Computed values

InGaZnO4 quenched into the amorphous state at 270 K ps⁻¹, O atom (of a hydroxyl; neighbours Ga at 1.83 Å (which has 4 O); H at 0.969 Å; 0.97 Å from the defect) at interstitial H (charge -1; as a hydroxyl; nearest metals Ga at 2.3 Å, Ga at 2.8 Å, In at 3.3 Å, In at 3.3 Å and In at 3.6 Å) by DFT (r2SCAN) (remark: not checked against measurements; a learned potential made the glass; metals trap two of the electrons, and in HSE06 such forms are almost never as stable as charge +1; without the cell's charged background, about 0.2 eV higher per unit of positive charge; with the core hole its sign may differ) → O 1s binding energy shift in the initial-state approximation, relative to the O mean in the pristine film -0.09 eV, initial-state O 1s core-level binding energy shift relative to the same atom in the defect-free structure -0.06 eV